{"compound": "reaction Al(hfac)Cl2* → AlCl2* + hfac* on Al-terminated θ-CuAl2(001)", "system": "hfac: hexafluoroacetylacetonate", "method": "r2SCAN+rVV10//rev-vdW-DF2", "remark": "this method puts whole depositions too far uphill; the surface itself rearranges", "ΔE_r (each adsorbed species calculated separately) [eV]": 0.07}
{"compound": "an O vacancy in amorphous In-Ga oxide (In:Ga = 1:5)", "system": "30 sampled sites that can trap electrons, Fermi level at the conduction band minimum", "method": "HSE06 (relaxed in HSE06)", "remark": "a learned potential made the glass; not checked against measurements", "share of sites most stable in charge state 0 [%]": 60, "share of sites most stable in charge state +2 [%]": 40}
{"compound": "amorphous In-Ga-Zn-O (In:Ga:Zn = 1:4:1)", "system": "Ga atom (bonded to 6 O at 1.92 to 2.04 Å), pristine, quenched model 2", "method": "HSE06 on r2SCAN geometries", "remark": "such values missed their lab check; a learned potential made the glass", "C_Q(⁷¹Ga) [MHz]": -6.7}
{"compound": "gaseous Ni(MeCp)F", "system": "name: fluoro(methylcyclopentadienyl)nickel", "method": "B2GP-PLYP-D3(BJ)//ωB97X-D3(BJ)", "remark": "the singlet is spin-contaminated, so the true gap is probably about twice this", "triplet-to-singlet electronic energy change [eV]": 0.55}
{"compound": "polar orthorhombic (Pca21) ZrO2 with Ti on 6.25% of the cation sites", "system": "(111)-oriented film at -1% epitaxial strain, biaxial, one Zr30Ti2O64 special quasirandom structure, uniform switching through the Pbcm phase, oxygen ions passing through the cation planes", "method": "r2SCAN+rVV10", "mean displacement of the anion sublattice relative to the cation sublattice [Å]": 0.681, "average dynamical charge per anion along the switching path [e]": -2.02}
{"compound": "4H-SiC", "system": "Sn_C, lattice site of multiplicity 2 and Wyckoff letter b, bonded to 4 Si, bond lengths averaging 1.88 Å", "method": "HSE06", "remark": "the host's gap may be too narrow", "double donor level (2+/+) above E_v [eV]": 0.41, "double donor level (2+/+) below E_c [eV]": 2.73, "donor level (+/0) above E_v [eV]": 0.90, "donor level (+/0) below E_c [eV]": 2.24}
{"compound": "TiP", "space_group": "P63/mmc", "system": "after r2SCAN structural relaxation", "method": "HSE06", "areal ballistic conductance for transport normal to the (0001) plane [×10¹⁵ S/m²]": 0.260, "areal ballistic conductance for transport normal to the (10-10) plane [×10¹⁵ S/m²]": 0.329, "areal ballistic conductance for transport normal to the (11-20) plane [×10¹⁵ S/m²]": 0.340, "areal ballistic conductance for transport normal to the (10-11) plane [×10¹⁵ S/m²]": 0.327}
{"compound": "gaseous AlMe(NMe2)2", "system": "name: bis(dimethylamido)(methyl)aluminium", "method": "ωB97M-V//ωB97X-D3(BJ)", "remark": "not checked against measurements; the ion is at best metastable", "EA_ad [eV]": -0.35, "vertical detachment energy of the anion [eV]": 0.54}